Computed values

When KOsAlH₆ (P312, trigonal) is calculated with HSE06 hybrid DFT (remark: doubtful), the mh* (harmonic average over directions) is 5.950 m₀.